| Crystal | Symmetry | Case | Theory | Remark | Result |
|---|---|---|---|---|---|
| Mg2N4SiSn | No. 121 | - | AM05 | - | mean electronic relative permittivity 5.276; long-wavelength refractive index (mean over directions) 2.297; birefringence (extraordinary less ordinary index) -0.184 |
| CdSe3Zn2 | No. 44 | pressurized to 4 GPa | GGA-PBEsol | doubtful | mean electronic relative permittivity 7.511; long-wavelength refractive index (mean over directions) 2.741 |
| CdCs2S2 | No. 72 | -1.6% equibiaxial strain in (010) | r2SCAN+D3(BJ)-ATM | - | mean electronic relative permittivity 3.796; long-wavelength refractive index (mean over directions) 1.948 |
| KNaO2Tl2 | No. 8 | - | EV93 | - | mean electronic relative permittivity 4.963; long-wavelength refractive index (mean over directions) 2.228 |
| Al2In3P5 | No. 119 | - | GGA-PBEsol | doubtful | mean electronic relative permittivity 9.855; long-wavelength refractive index (mean over directions) 3.139 |
| AsCaCdH | No. 186 | +1.5% strain along [11-20], no Poisson relaxation | GGA-PBEsol | doubtful | mean electronic relative permittivity 9.713; long-wavelength refractive index (mean over directions) 3.117 |
| InLiO4Zn2 | No. 121 | - | GGA-PBEsol | doubtful | mean electronic relative permittivity 4.751; mean lattice thermal conductivity at 300 K 14.26 W/(m K); lattice thermal conductivity across the c axis at 300 K 14.06 W/(m K); lattice thermal conductivity along the c axis at 300 K 14.67 W/(m K); mean lattice thermal conductivity at 300 K with a single isotope of each element 14.63 W/(m K); long-wavelength refractive index (mean over directions) 2.180 |
| C4HfSiTi2 | No. 156 | - | GGA-PBEsol | doubtful | mean electronic relative permittivity 18.16; long-wavelength refractive index (mean over directions) 4.261 |
| CO4Si | No. 1 | - | N12 | - | mean electronic relative permittivity 2.406; long-wavelength refractive index (mean over directions) 1.551 |
| IrPTe | No. 198 | - | r2SCAN+D3(BJ)-ATM | - | mean electronic relative permittivity 15.99; long-wavelength refractive index (mean over directions) 3.999; birefringence (extraordinary less ordinary index) 0.000 |
| Cd6HfO8 | No. 225 | - | HLE16 | - | mean electronic relative permittivity 4.099; long-wavelength refractive index (mean over directions) 2.025; birefringence (extraordinary less ordinary index) 0.000 |
| HgS5Zn4 | No. 119 | - | GGA-PBEsol | doubtful | mean electronic relative permittivity 6.855; long-wavelength refractive index (mean over directions) 2.618 |